First-principles data

With r2SCAN meta-GGA, we obtain for neutral Te on the In site (Te_In) in cubic InBTeF₄ (No. 216) (28-atom cell, chemical potentials of the pure elements) a formation energy of 1.55 eV. Calculations on a neutral missing S atom (V_S) (next to 3 Pt) in trigonal SnPtS₂Se₂ (No. 156) (24-atom cell, chemical potentials of the pure elements) with SCAN (remark: doubtful: it includes the strain energy of another functional's geometry) yield a formation energy of 2.28 eV.